{"formula": "Rb6HgS4", "sg": "P63mc", "case": "phosphorus substituting for sulfur (PS) (8-fold site), substituted fraction x = 1/16", "xc": "r2SCAN", "total magnetization of the cell [μ_B]": 1, "largest local magnetic moment (spin contribution) [μ_B]": 0.497}
{"formula": "Ir3TeS", "sg": "R3", "xc": "r2SCAN", "density of states within about 0.4 eV of the Fermi energy [states/eV per atom]": 0.654, "mixing energy relative to Ir3Te2 and Ir3S2 in the R32 structure [meV per atom]": 25.22}
{"formula": "Ni2Ge", "sg": "P63/mmc", "xc": "r²SCAN+SOC", "density of states within about 0.4 eV of the Fermi energy [states/eV per atom]": 0.557}
{"formula": "β-Nb2C", "sg": "P-31m", "xc": "vdW-DF3-opt1", "density of states within about 0.2 eV of the Fermi energy [states/eV per atom]": 0.482}
{"formula": "SmS2", "sg": "P21/c", "xc": "PBEsol", "V/N [Å³/atom]": 20.2}
{"formula": "VPdS2", "sg": "P-6m2", "case": "(11-20) facet, t_film = 7.7 Å", "xc": "r2SCAN", "surface energy γ [J/m^2]": 1.09}
{"formula": "Cr2CoNi5", "sg": "I4/mmm", "xc": "r2SCAN", "remark": "doubtful: the cells may be in different spin or electronic states, so their differences needn't come from the stated change", "mixing energy relative to CrNi3 and CrCo3 in the Pm-3m structure [meV per atom]": -16.82}
{"formula": "Ca3Pd9B2Ge", "sg": "P-3", "xc": "PBEsol", "density of states within about 0.4 eV of the Fermi energy [states/eV per atom]": 0.332}
{"formula": "K2AlF6", "case": "thin (10-10)-oriented layer, slab thickness of about 10 Å, indexed in the ordered cell, K atoms nearest the surface replaced with Cs", "xc": "TM", "calculated band gap [eV]": 0.00}
{"formula": "two-layer pseudowollastonite (CaSiO3)", "sg": "C2/c", "xc": "RS-DDH", "calculated width of the largest electronic gap close to EF [eV]": 8.298, "calculated gap between the highest occupied and lowest unoccupied levels [eV]": 8.298}
{"formula": "MgZn5S5Se", "sg": "Cm", "case": "neutral sulfur interstitial (S_i), vs. pure elements, 36 atoms/cell", "xc": "N12", "remark": "doubtful: it includes the strain energy of another functional's geometry", "formation energy [eV]": 1.83}
{"formula": "CuInTe2", "sg": "Pmn21", "case": "(100) facet, t_film = 4.4 Å", "xc": "PBEsol", "surface energy γ [J/m^2]": 0.28}